r²SCAN on HSE06 geometries predicts that Pt replacing Si in zinc-blende silicon carbide (3C polytype, charge +1, spin 1/2, about C1 symmetry, nucleus: Si with 4 C at 1.88 Å, 3.15 Å from the atom with the most spin) (remark: the isotropic part lacks core polarization) has a ²⁹Si isotropic hyperfine coupling constant of -13.2 MHz and a ²⁹Si anisotropic hyperfine parameter b (with A∥ = a + 2b) of -1.46 MHz.

HISS predicts that N replacing O in monoclinic zirconia (on the O site with 3 Zr neighbours at a mean 2.09 Å, net spin 1 μB at charge +2 and 0 μB at charge +1, in a metastable form at charge +1) (remark: it has rearranged away from the named sites; one charge is never the lowest (negative U); this method missed its lab check) has a charge-state transition level (+2/+1) referenced to the VBM of 2.84 eV and a charge-state transition level (+2/+1) under the CBM of 3.29 eV.